First-principles data

Ti5Ga4 [P63/mcm] was studied in r2SCAN, where its density equals 5.98 g/cm³, its energy above competing phases equals 18 meV/atom, its cohesive energy equals 4.36 eV/atom and its states at Fermi level equals 0.84 per eV per atom.
Within r2SCAN+U, CoCuRbF7 [No. 7] is found to have a density of 4.18 g/cm³ and an energy above competing phases of 14 meV/atom.
Within r2SCAN+rVV10, PbFCl-type EuOCl [P4/nmm] is found to have a density of 6.44 g/cm³, a cohesive energy of 5.18 eV/atom and a states at Fermi level of 0.22 per eV per atom. In experiments on EuOCl (P4/nmm), the density is 6.42 g/cm³.
Within r2SCAN, double perovskite IrLa2NaO6 is found to have a density of 7.31 g/cm³, an energy above competing phases of -25 meV/atom and a cohesive energy of 5.82 eV/atom.
Within PBE, La2Pt9B6 [R-3m] is found to have a density of 13.53 g/cm³, a cohesive energy of 6.16 eV/atom and a states at Fermi level of 0.33 per eV per atom.
Within PBE, orthorhombic yttrium manganite is found to have a density of 5.54 g/cm³, an energy above competing phases of 23 meV/atom and a cohesive energy of 6.13 eV/atom. Experiment gives YMnO3 (hexagonal, P63cm) a density of 5.14 g/cm³ (single crystal).
EuAg2NaTe4 [No. 107] was studied in r2SCAN+rVV10, where its density equals 6.89 g/cm³, its energy above competing phases equals -6 meV/atom, its cohesive energy equals 3.25 eV/atom and its states at Fermi level equals 0.53 per eV per atom.
Ag3Rb3P2 [No. 166] was studied in r2SCAN, where its density equals 4.64 g/cm³, its energy above competing phases equals -51 meV/atom and its cohesive energy equals 2.60 eV/atom.
Within r2SCAN, double perovskite OsFeCa2O6 is found to have a density of 6.18 g/cm³ and a cohesive energy of 5.64 eV/atom.
Within r2SCAN+rVV10, TiUO5 [No. 15] is found to have a density of 6.74 g/cm³, an energy above competing phases of -16 meV/atom and a cohesive energy of 6.91 eV/atom.
Within r2SCAN+D4, As2O3 [Pc] is found to have a density of 4.11 g/cm³. Measurements on As2O3 (phase not stated) find a density of 3.865 g/cm³ (289 K, specific gravity 60/60 F).
Within r2SCAN, CsIBr [No. 139] is found to have a density of 3.76 g/cm³, an energy above competing phases of 6 meV/atom and a cohesive energy of 2.46 eV/atom.
V2Ag6F9 [No. 15] was studied in r2SCAN+U, where its density equals 6.40 g/cm³, its energy above competing phases equals 35 meV/atom and its states at Fermi level equals 0.22 per eV per atom.
lithium magnesium nitride [No. 131] was studied in r2SCAN+rVV10, where its density equals 2.45 g/cm³ and its cohesive energy equals 3.48 eV/atom. As measured, LiMgN (antifluorite type) has a density of 2.41 g/cm³.
IrCaNaH6 [No. 216] was studied in r2SCAN, where its density equals 4.71 g/cm³, its energy above competing phases equals -60 meV/atom and its cohesive energy equals 3.35 eV/atom.
Within r2SCAN+rVV10, PbPt2K [No. 166] is found to have a density of 9.64 g/cm³, an energy above competing phases of 186 meV/atom, a cohesive energy of 4.14 eV/atom and a states at Fermi level of 0.44 per eV per atom.
Within r2SCAN+rVV10, ThGeOS2 [P4/nmm] is found to have a density of 6.66 g/cm³, an energy above competing phases of 101 meV/atom and a cohesive energy of 5.95 eV/atom.
CuNaK2O2 [No. 136] was studied in PBE, where its density equals 2.67 g/cm³ and its cohesive energy equals 3.15 eV/atom.
barium calcium carbonate [No. 11] was studied in PBE, where its density equals 3.56 g/cm³, its energy above competing phases equals 6 meV/atom and its cohesive energy equals 6.10 eV/atom. In the lab, it shows a density of 3.72 g/cm³ (barytocalcite, X-ray density, X-ray cell).
Be4CoTi [No. 65] was studied in r2SCAN, where its density equals 4.03 g/cm³, its cohesive energy equals 4.31 eV/atom and its states at Fermi level equals 0.49 per eV per atom.
Within r2SCAN, CuMn2RbAs2 [No. 129] is found to have a density of 5.26 g/cm³, an energy above competing phases of 93 meV/atom and a cohesive energy of 3.23 eV/atom.
Within r2SCAN+D4, LiH2PO4·H2O [P1] is found to have a density of 1.89 g/cm³ and an energy above competing phases of 43 meV/atom.
Within r2SCAN, YPt2 [Cmcm] (no spin) is found to have a density of 13.79 g/cm³, a cohesive energy of 6.38 eV/atom and a states at Fermi level of 0.39 per eV per atom.
Within r2SCAN, Al12ZrMg16 [No. 217] is found to have a density of 2.37 g/cm³, an energy above competing phases of 29 meV/atom, a cohesive energy of 2.69 eV/atom and a states at Fermi level of 0.47 per eV per atom.